Computed values

A Si–Zr defect pair (Si_Al–Zr_Al) in aluminum nitride AlN (charge 0, spin 1, about C1 symmetry, nucleus: Al with 4 N at 1.87 to 1.92 Å, 2.88 Å from the atom with the most spin) was studied in r2SCAN on HSE06 geometries, where its quadrupole coupling constant CQ(²⁷Al) equals -2.09 MHz and its local spin population from Voronoi analysis equals 0.052 electrons.